According to transition-state theory on HSE06-D3(BJ)//r2SCAN+rVV10, the reaction MoO2Cl2 → MoO2Cl* + Cl* at a full inhibitor layer of (dimethylamino)trimethylsilane (bound by SiMe3(NMe2) + F* → C2H6N* + SiC3H9F; 2.5 per nm²) on fluorine-functionalized amorphous HfO<sub>2</sub> at a coverage of 6.7 F/nm² (in-plane cell area 1.19 nm², pressure of the gas 10 Pa) (remark: not checked against measurements; from a constrained structure, not a true saddle; one patch of a glass that a learned potential made; the slab has a lower form; with estimated vibrations) has a log10(k/s⁻¹) from the adsorbed state at 400 °C of 9.7.